crystal	system	functional	remark	result
Si(100)-(2×1) surface with every surface dimer terminated by one F per atom	etch step (*Si)2(*SiF)SiF + F2(g) → (*Si)(*SiF)SiF2 + *SiF (F2 breaking the Si-Si back bond), 1.18 nm² cell	r2SCAN+rVV10	-	zero-point vibrational energy correction to the reaction energy, separated reactants to product 0.08 eV
clean (10$\bar{1}$0) surface of ruthenium	etch step CCl4(g) → CCl (on 3 Ru) + 3 Cl (each on 2 Ru) (CCl4 breaking its C-Cl bond), 0.92 nm² cell	r2SCAN+rVV10	its electronic state is in doubt; r2SCAN+rVV10's magnetism here may be an artefact	zero-point vibrational energy correction to the reaction energy, separated reactants to product -0.02 eV
Si(001)-(2×1) with no spectator adsorbates around the reaction site	reaction Cl* + H* → HCl(g) (recombinative desorption) at facing atoms of two dimer rows (Si-Cl and Ge-H), 2.36 nm² cell	r2SCAN+rVV10	a state with two lone dangling bonds may have a lower, spin-polarized form	zero-point vibrational contribution to the energy of reaction to the separated products -0.07 eV
Ta$_2$O$_5$ glass	reaction Ta-O + H2 → Ta-H + H-O of one molecule with one Ta-O bond, at one 2.05 Å bond picked as typical, with the attacked Ta bonded to 6 O, and the leaving O to 3 Ta at angles of 108° and 124° to the bond	r2SCAN+rVV10	a learned potential made the glass; reducing the cations instead may be far more favourable; the attacked bond doesn't fully break	ZPVE contribution to the reaction energy ΔE$_r$ (w.r.t. the gas-phase reactant and guest-free glass) 0.27 eV
F-terminated m-ZrO$_2$($\bar{1}$11) (18.0 F nm⁻²)	ligand transfer F* + AlCl(CH3)2 → Cl* + AlF(CH3)2, which hands Cl to a top Zr atom (originally bonded to 5 F and 3 O), 1.33 nm² cell	r2SCAN+rVV10	other bonds change too; the product has a lower form; the starting site has a lower form; the surface is metastable, as it has a lower form	difference in zero-point vibrational energy between the separated products and the separated reactants 0.00 eV
bare (10$\bar{1}$0) surface of AlN	etch step SOCl2(g) → Cl (on 1 Al) + SOCl (on 1 Al and 1 N) (SOCl2 breaking its S-Cl bond), 0.93 nm² cell	r2SCAN+rVV10	-	change in zero-point energy from the separated reactants to the product 0.03 eV
Si$_3$N$_4$ (amorphous, surface F: 4.3 nm⁻², surface NH: 4.3 nm⁻²)	etch step (*N)3SiF + F2(g) → (*N)2SiF2 + *NF (F2 breaking the Si-N back bond), at the Si that starts bonded to F at 1.58, N at 1.73, N at 1.77 and N at 1.80 Å, whose 1.80 Å bond breaks, 1.16 nm² cell	r2SCAN+rVV10	its edge-sharing tetrahedra may be unusually reactive; one patch of a glass that a learned potential made; one site of one small amorphous model; the surface is metastable, as it has a lower form	change in zero-point energy from the separated reactants to the product 0.07 eV
GaN(10$\bar{1}$0) facet whose top Ga atoms each carry one OH and whose top N atoms each carry one H	etch step *NH + HBr(g) → Br (held as an anion, near the surface but with no covalent bond to it) + *NH-H (HBr splitting its H-Br bond), 0.99 nm² cell	r2SCAN+rVV10	other bonds change too	change in zero-point energy from the separated reactants to the product 0.17 eV
Al$_2$O$_3$ glass	reaction Al-O + HCl → Al-Cl + H-O of one molecule with one Al-O bond, at one 1.77 Å bond picked for a low transition state, with the attacked Al bonded to 4 O, and the leaving O to 3 Al at angles of 91° and 138° to the bond	r2SCAN+rVV10	a learned potential made the glass; other bonds change too; the molecule falls apart with next to no barrier; the attacked bond doesn't fully break	ZPVE contribution to the reaction energy ΔE$_r$ (w.r.t. the gas-phase reactant and guest-free glass) 0.15 eV
compacted amorphous SiO$_2$	reaction Si-O + H2O → Si-OH + H-O of one molecule with one Si-O bond, at one 1.62 Å bond picked as typical, with the attacked Si bonded to 4 O, and the leaving O to 2 Si at an angle of 137° to the bond	r2SCAN+rVV10	the glass is a bond-switching model; other bonds change too; the attacked bond doesn't fully break	ZPVE contribution to the reaction energy ΔE$_r$ (w.r.t. the gas-phase reactant and guest-free glass) 0.13 eV
otherwise H-covered Si(001)-2×1, with one Sb atom just under the site	reaction Cl* + H* → HCl(g) (recombinative desorption) at neighbouring atoms of two dimers in one row (Si-Cl and Si-H), 2.36 nm² cell	r2SCAN+rVV10	its electronic state is in doubt	zero-point vibrational contribution to the energy of reaction to the separated products -0.07 eV
monoclinic HfO$_2$($\bar{1}$11), hydroxylated (2.3 nm⁻² terminal OH, 2.3 nm⁻² bridging OH, 2.3 nm⁻² H$_2$O)	etch step HCl(g) → Cl (on 1 Hf) + H (on 1 O) (HCl splitting its H-Cl bond, starting over Hf and O), 1.31 nm² cell	r2SCAN+rVV10	-	zero-point vibrational energy correction to the reaction energy, separated reactants to product 0.12 eV